| crystal | space group | functional | remark | heat of formation [eV atom⁻¹] |
|---|---|---|---|---|
| ordered W0.5Mo0.5 | R-3m, No. 166 | PBE | doubtful: it includes the strain energy of another functional's geometry | 0.4 |
| ordered In1.5Al0.5O3 | R3, No. 146 | WC | doubtful: it includes the strain energy of another functional's geometry | -2.0 |
| TaWAl6 | C2/m, No. 12 | PBEsol | - | -0.2 |
| ordered In0.5Ga0.5S | P-6m2, No. 187 | PET-OMat-S+D3(BJ) (machine-learned potential) | - | -0.6 |